Q: What does GGA-PBEsol give for a neutral vacancy on the Mg sublattice in MgCu4Sn-type LaMgNi$_{4}$ (24 atoms/cell)?
A: The DOS near E$_{F}$ (about ±0.4 eV) is 0.887 states/eV per atom.

Q: What does DFT-LDA give for a neutral O interstitial in BaGa (R-3m) (28-atom cell)?
A: The largest local magnetic moment (spin contribution) is 0.000 Bohr magnetons.

Task: estimate the GGA-PBEsol result for the (11$\bar{2}$0) surface of Ni$_{7}$Pd (No. 166) (6.3 Å thin film).
Answer: work function Φ 4.68 eV

Task: estimate the MS-PBEl result for Nb replacing Pt (4-fold site) in Pt$_{2}$Si (No. 157) (sublattice concentration 1/18) (remark: doubtful: a reported test of magnetic order or of stability may not show what is said of it).
Answer: substitutional energy 1.51 eV

Q: What does r²SCAN give for AgIn$_{5}$Y$_{3}$ (No. 157)?
A: The a is 7.538 Å and the c-axis length is 4.513 Å.

Q: What does GGA-PBEsol give for a neutral Ga antisite on the Sc site in Ga$_{5}$PtSc$_{3}$ (No. 189) (27 atoms/cell)?
A: The DOS near E$_{F}$ (about ±0.4 eV) is 0.297 states/eV per atom.

Q: What does r²SCAN give for the (11-20) surface of KClF2 (R-3m) (13.0 Å film)?
A: The γ$_{surf}$ is 0.19 J/m2.

Task: estimate the HSE result for Au replacing Cu in stannite CdCu$_{2}$GeTe$_{4}$ (sublattice concentration 1/8) (remark: doubtful).
Answer: theoretical maximum gap around the Fermi energy 0.576 eV

Q: What does r²SCAN give for the (10$\bar{1}$0) surface of Al$_{3}$FeLa$_{3}$Si$_{2}$ (No. 189) (6.1 Å thin film)?
A: The work function Φ is 2.76 eV.

Task: estimate the r²SCAN result for Ni replacing Zn (4-fold site) in Al$_{4}$InSr$_{2}$Zn$_{3}$ (No. 21) (sublattice concentration 1/9).
Answer: a 6.135 Å, unit-cell parameter b 6.155 Å, c-axis length 11.29 Å, mean distance between the dopant and its 4 nearest neighbours 2.509 Å and ΔV$_{atom}$/V$_{atom}$ -1.099 %

Q: What does HSE give for a (11-20) film of Ca2Mg2Cu (about 8 Å thick (on the ordered crystal's own axes), with Ba for the outermost Ca)?
A: The work function Φ is 2.75 eV.

Q: What does GGA-PBEsol give for AgRu$_{5}$Y$_{6}$ (No. 71)?
A: The θ$_{D}$ from the mean sound velocity is 295.2 K.

Task: estimate the r²SCAN result for the (010) surface of ordered Cs$_{0.75}$Na$_{0.25}$Te (No. 71) (6.5 Å thin film).
Answer: avg. NN distance r$_{NN}$ 3.181 Å, z$_{max}$ − z$_{min}$ of the slab's atomic positions 6.957 Å and shortest interatomic contact 2.794 Å

Task: estimate the DFT-LDA result for the (100) surface of AgBiCl$_{6}$Rb$_{2}$ (No. 87) (14.6 Å thin film).
Answer: valence band maximum below the vacuum level 6.10 eV

Q: What does r2SCAN0 give for O replacing N (site 2 of 3) in Al$_{5}$GaN$_{5}$P (No. 146) (sublattice concentration 1/10) (remark: doubtful)?
A: The theoretical maximum gap around the Fermi energy is 2.353 eV.

Task: estimate the rev-vdW-DF2 result for Ni$_{2}$PtS$_{3}$Te$_{3}$ (No. 146).
Answer: formation energy per atom -0.33 eV atom⁻¹